Q: What does DFT (r2SCAN) give for hexagonal YSiO₃F (P6̄2c)?
A: The magnetic moment is 0.00 μB/atom.